Computed values

Within PET-OMAD-S (machine-learned potential), YPt2Al [P63/mmc] is found to have a volume of 18.3 Å³ per atom.